DFT results

gaseous NiF2⁺ (quartet, cation of: nickel difluoride) was studied in ωB97X-D3(BJ), where its Ni-F distance (center to ligand) equals 1.636 Å and its F-Ni-F angle equals 180 degrees.